Simulation summary

rev-vdW-DF2 on r2SCAN+rVV10 geometries gives one He atom on free-standing graphene with a trivacancy (remark: r2SCAN+rVV10 missed its lab check on the few such cases measured; partly strain, at r2SCAN+rVV10's lattice constant) a transition-state energy ETS for crossing the membrane, relative to the free gas of 1.48 eV. RPBE-D3(0) on r2SCAN+rVV10 geometries gives a lone CH4 molecule on free-standing graphene with a one-ring nanopore of six missing atoms (remark: r2SCAN+rVV10 missed its lab check on the few such cases measured; one such state, which may not be the lowest) an E(dissociated, chemisorbed) − E(free gas + sheet) of -8.47 eV.